MnRbTe$_2$ (#119)
functional: r²SCAN+rVV10
unscreened plasma frequency: 2.26 eV
Fermi-surface rms average of v$_F$: 4.18 ×10⁵ m/s
resistivity–mean free path product (ρλ): 42.4 ×10⁻¹⁶ Ω m²
ω$_p$,min: 1.59 eV
Drude plasma energy (maximum over directions): 2.53 eV
product of bulk resistivity and mean free path (ρ$_{0λ}$) along the optimal axis: 34.0 ×10⁻¹⁶ Ω m²

ScVAl (Imma)
functional: r2SCAN
unscreened plasma frequency: 2.74 eV
Fermi-surface rms average of v$_F$: 2.60 ×10⁵ m/s
resistivity–mean free path product (ρλ): 18.8 ×10⁻¹⁶ Ω m²
ω$_p$,min: 1.91 eV
Drude plasma energy (maximum over directions): 3.73 eV
product of bulk resistivity and mean free path (ρ$_{0λ}$) along the optimal axis: 11.5 ×10⁻¹⁶ Ω m²

Au$_2$AgMg (#59)
functional: r2SCAN
unscreened plasma frequency: 7.44 eV
Fermi-surface rms average of v$_F$: 12.0 ×10⁵ m/s
resistivity–mean free path product (ρλ): 11.2 ×10⁻¹⁶ Ω m²
ω$_p$,min: 6.96 eV
Drude plasma energy (maximum over directions): 8.18 eV
product of bulk resistivity and mean free path (ρ$_{0λ}$) along the optimal axis: 9.54 ×10⁻¹⁶ Ω m²

monoclinic MnTa6C3S6 (C2/m)
functional: r2SCAN
unscreened plasma frequency: 3.83 eV
Fermi-surface rms average of v$_F$: 6.14 ×10⁵ m/s
resistivity–mean free path product (ρλ): 21.5 ×10⁻¹⁶ Ω m²
ω$_p$,min: 1.14 eV
Drude plasma energy (maximum over directions): 4.76 eV
product of bulk resistivity and mean free path (ρ$_{0λ}$) along the optimal axis: 14.6 ×10⁻¹⁶ Ω m²

CaYPt2 (Amm2)
functional: r2SCAN
unscreened plasma frequency: 4.26 eV
Fermi-surface rms average of v$_F$: 6.05 ×10⁵ m/s
resistivity–mean free path product (ρλ): 17.5 ×10⁻¹⁶ Ω m²
ω$_p$,min: 3.36 eV
Drude plasma energy (maximum over directions): 5.07 eV
product of bulk resistivity and mean free path (ρ$_{0λ}$) along the optimal axis: 13.0 ×10⁻¹⁶ Ω m²

Ir$_4$TiY$_2$Ge$_3$ (#115)
functional: r2SCAN
unscreened plasma frequency: 2.81 eV
Fermi-surface rms average of v$_F$: 3.32 ×10⁵ m/s
resistivity–mean free path product (ρλ): 22.0 ×10⁻¹⁶ Ω m²
ω$_p$,min: 1.86 eV
Drude plasma energy (maximum over directions): 3.19 eV
product of bulk resistivity and mean free path (ρ$_{0λ}$) along the optimal axis: 17.4 ×10⁻¹⁶ Ω m²

CrHf$_6$Si$_2$ (#189)
functional: r2SCAN
unscreened plasma frequency: 1.81 eV
Fermi-surface rms average of v$_F$: 1.80 ×10⁵ m/s
resistivity–mean free path product (ρλ): 29.3 ×10⁻¹⁶ Ω m²
ω$_p$,min: 1.57 eV
Drude plasma energy (maximum over directions): 2.22 eV
product of bulk resistivity and mean free path (ρ$_{0λ}$) along the optimal axis: 21.1 ×10⁻¹⁶ Ω m²

Y2Co2Ga (Cmmm)
functional: r2SCAN
unscreened plasma frequency: 3.03 eV
Fermi-surface rms average of v$_F$: 4.10 ×10⁵ m/s
resistivity–mean free path product (ρλ): 23.3 ×10⁻¹⁶ Ω m²
ω$_p$,min: 2.28 eV
Drude plasma energy (maximum over directions): 3.96 eV
product of bulk resistivity and mean free path (ρ$_{0λ}$) along the optimal axis: 14.6 ×10⁻¹⁶ Ω m²

Sc$_3$Sb (#59)
functional: r2SCAN
unscreened plasma frequency: 2.51 eV
Fermi-surface rms average of v$_F$: 3.04 ×10⁵ m/s
resistivity–mean free path product (ρλ): 24.6 ×10⁻¹⁶ Ω m²
ω$_p$,min: 1.55 eV
Drude plasma energy (maximum over directions): 3.66 eV
product of bulk resistivity and mean free path (ρ$_{0λ}$) along the optimal axis: 11.6 ×10⁻¹⁶ Ω m²

CsCu3MnSe4 (P21/m)
functional: r2SCAN
unscreened plasma frequency: 1.00 eV
Fermi-surface rms average of v$_F$: 1.75 ×10⁵ m/s
resistivity–mean free path product (ρλ): 97.2 ×10⁻¹⁶ Ω m²
ω$_p$,min: 0.60 eV
Drude plasma energy (maximum over directions): 1.33 eV
product of bulk resistivity and mean free path (ρ$_{0λ}$) along the optimal axis: 61.5 ×10⁻¹⁶ Ω m²

Rh$_2$ZrMg (#225)
functional: r2SCAN
unscreened plasma frequency: 3.38 eV
Fermi-surface rms average of v$_F$: 5.28 ×10⁵ m/s
resistivity–mean free path product (ρλ): 24.8 ×10⁻¹⁶ Ω m²

LaYRuCu (F-43m)
functional: r2SCAN
unscreened plasma frequency: 4.70 eV
Fermi-surface rms average of v$_F$: 5.25 ×10⁵ m/s
resistivity–mean free path product (ρλ): 12.2 ×10⁻¹⁶ Ω m²

SnFe$_2$ (#62)
functional: r2SCAN
unscreened plasma frequency: 4.55 eV
Fermi-surface rms average of v$_F$: 3.82 ×10⁵ m/s
resistivity–mean free path product (ρλ): 12.9 ×10⁻¹⁶ Ω m²
ω$_p$,min: 4.33 eV
Drude plasma energy (maximum over directions): 4.92 eV
product of bulk resistivity and mean free path (ρ$_{0λ}$) along the optimal axis: 11.9 ×10⁻¹⁶ Ω m²

Al$_2$Pt$_2$Pd (#127)
functional: r2SCAN
unscreened plasma frequency: 5.62 eV
Fermi-surface rms average of v$_F$: 8.44 ×10⁵ m/s
resistivity–mean free path product (ρλ): 13.7 ×10⁻¹⁶ Ω m²
ω$_p$,min: 4.91 eV
Drude plasma energy (maximum over directions): 6.82 eV
product of bulk resistivity and mean free path (ρ$_{0λ}$) along the optimal axis: 8.67 ×10⁻¹⁶ Ω m²

SnCa (#63)
functional: r2SCAN
unscreened plasma frequency: 2.36 eV
Fermi-surface rms average of v$_F$: 4.02 ×10⁵ m/s
resistivity–mean free path product (ρλ): 38.4 ×10⁻¹⁶ Ω m²
ω$_p$,min: 1.93 eV
Drude plasma energy (maximum over directions): 2.83 eV
product of bulk resistivity and mean free path (ρ$_{0λ}$) along the optimal axis: 30.4 ×10⁻¹⁶ Ω m²

GaFeRh$_2$ (#123)
functional: r2SCAN
unscreened plasma frequency: 2.60 eV
Fermi-surface rms average of v$_F$: 3.36 ×10⁵ m/s
resistivity–mean free path product (ρλ): 27.4 ×10⁻¹⁶ Ω m²
ω$_p$,min: 2.28 eV
Drude plasma energy (maximum over directions): 2.74 eV
product of bulk resistivity and mean free path (ρ$_{0λ}$) along the optimal axis: 25.7 ×10⁻¹⁶ Ω m²